Calculated properties

Compound	Symmetry	System	Method	Remark	Result
3C-silicon carbide	F-43m	Mn dopant on a Si site, 3C polytype, charge -1, spin 2, about Cs symmetry, nucleus: C with 3 Si at 1.82 to 1.85 Å and 1 Mn at 2.02 Å, 2.02 Å from the atom with the most spin	r2SCAN on HSE06 geometries	in a test radical the isotropic part was over 25% off the all-electron value	isotropic ¹³C hyperfine coupling a -6.87 MHz; axial ¹³C hyperfine coupling b (A∥ = a + 2b) -1.18 MHz
carbon	Fd-3m	C interstitial paired with Al at a substitutional site, charge 0, spin 1/2, about C1 symmetry, nucleus: C with 4 C at 1.52 to 1.56 Å, 2.26 Å from the atom with the most spin	PBEsol on HSE06 geometries	-	isotropic ¹³C hyperfine coupling a 37.3 MHz; axial ¹³C hyperfine coupling b (A∥ = a + 2b) 3.82 MHz; net spin on the atom (in its Voronoi cell) 0.034 electrons